Simulation summary

Q: What does r2SCAN give for RuCo in P4/mmm, No. 123?
A: The total magnetic moment per atom is 0.8 μB per atom.

Q: What does PBEsol give for the (110) facet of ZnMn in Pm-3m, No. 221 (slab thickness = 8.3 Å)?
A: The total magnetic moment per atom is 1.6 μB per atom.

Task: estimate the r2SCAN result for Bi3Fe3S8 in R-3m.
Answer: total magnetic moment per atom 0.9 μB per atom

Q: What does PBEsol give for AlFeCo2 in P4/mmm, No. 123?
A: The total magnetic moment per atom is 1.3 μB per atom.
Measurements on AlFeCo2 (L2_1, Fm-3m) find a saturation moment per atom of 1.32 μB (4 K).

Q: What does r2SCAN give for the (110) facet of CsCl-type TiCo (slab thickness = 10.5 Å) (remark: doubtful)?
A: The total magnetic moment per atom is 0.2 μB per atom.

Q: What does r2SCAN give for the (110) facet of NbVO4 in I4_1md, No. 109 (slab thickness = 4.7 Å)?
A: The total magnetic moment per atom is 0.3 μB per atom.

Task: estimate the PBEsol result for Cu8Ag4Ni3Co in P3m1, No. 156.
Answer: total magnetic moment per atom 0.2 μB per atom

Task: estimate the r2SCAN result for TaVO4 in I-4m2, No. 119.
Answer: total magnetic moment per atom 0.3 μB per atom

Task: estimate the LDA result for FeBiLaScO6 in R3, No. 146 (remark: not the ground state).
Answer: total magnetic moment per atom 0.5 μB per atom

Task: estimate the PBE result for CuCdSeSO8 in Cm, No. 8.
Answer: total magnetic moment per atom 0.1 μB per atom

Task: estimate the PBE+D3(BJ) result for a freestanding sheet of PbO-type FeTe (2-layer slab).
Answer: total magnetic moment per atom 1.0 μB per atom

Task: estimate the PBEsol result for a (0001) surface slab of Co (approximately 8 Å thick, with Ir on the outermost Co sites).
Answer: total magnetic moment per atom 0.9 μB per atom

Task: estimate the r2SCAN result for the (010) facet of Al6NiCoRu4 in Cmmm, No. 65 (slab thickness = 6.2 Å).
Answer: total magnetic moment per atom 0.1 μB per atom

Task: estimate the revPBE result for CoFeB in Fmmm, No. 69.
Answer: total magnetic moment per atom 0.9 μB per atom

Task: estimate the PBEsol result for Cr3Ag3Se2STe3 in Cm, No. 8.
Answer: total magnetic moment per atom 0.8 μB per atom

Q: What does PBE give for TiWO4 in Imm2, No. 44?
A: The total magnetic moment per atom is 0.3 μB per atom.

Task: estimate the PBEsol result for the (111) facet of L12 Pd3Fe (slab thickness = 8.8 Å).
Answer: total magnetic moment per atom 1.1 μB per atom

Q: What does HSE06 give for pseudobrookite-type Ti3O5?
A: The total magnetic moment per atom is 0.2 μB per atom.

Q: What does PBE give for Al2CuCo in P4/mmm, No. 123?
A: The total magnetic moment per atom is 0.1 μB per atom.

Q: What does LDA give for the (110) surface of Co2Cu2Al in Imm2 (6.2 Å film)?
A: The total magnetic moment per atom is 0.5 μB per atom.

Task: estimate the LDA+U result for a freestanding sheet of NiClI in R3m, No. 160 (2-layer slab).
Answer: total magnetic moment per atom 0.7 μB per atom

Task: estimate the r2SCAN result for the (11-20) facet of FeSe in P6_3/mmc, No. 194 (slab thickness = 7.4 Å).
Answer: total magnetic moment per atom 1.6 μB per atom

Q: What does PBE give for Mn2FeCo5 in C2/m?
A: The total magnetic moment per atom is 2.0 μB per atom.

Q: What does LDA give for a freestanding sheet of VSeTe in P-3m1, No. 164 (3-layer slab)?
A: The total magnetic moment per atom is 0.2 μB per atom.